DFT results

BEEF-vdW run on MgCu4Bi (F-43m, No. 216) finished: heat of formation = 0.0 eV/atom
r²SCAN+D3(BJ) run on SiBiTe3 (R-3, No. 148), two-dimensional structure, 1 layer finished: heat of formation = -0.1 eV/atom
HSE run on ZrRhGa (P-62m, No. 189) (remark: doubtful: it includes the strain energy of another functional's geometry) finished: heat of formation = -1.0 eV/atom
SCAN run on Y2ScGa3O9 (P63, No. 173) (remark: doubtful: it includes the strain energy of another functional's geometry) finished: heat of formation = -3.0 eV/atom
HSE run on La2PdNiCu (P21/m) (remark: doubtful: it includes the strain energy of another functional's geometry) finished: heat of formation = -0.5 eV/atom
r²SCAN run on CaMg6Y2 (P6/mmm, No. 191) finished: heat of formation = -0.1 eV/atom
mBEEF run on Cu3In (I4/mmm) (remark: doubtful: it includes the strain energy of another functional's geometry) finished: heat of formation = 0.0 eV/atom
MACE-MPA-0 (machine-learned potential) run on HfNb2Mo8 (C2/m, No. 12) finished: heat of formation = -0.1 eV/atom